Compound  Space group  System  Method  Result
rhombohedral Pd1 Pt2 Si4  #166  neutral interstitial N, 28-atom cell  r2SCAN  maximum host-atom displacement 0.628 Å
Sr3HfV2O9  P-3m1  Fe substituting for V, 1 in 4  r2SCAN  electronic DOS in a window of about ±0.4 eV centered on the Fermi energy 0.190 states/eV per atom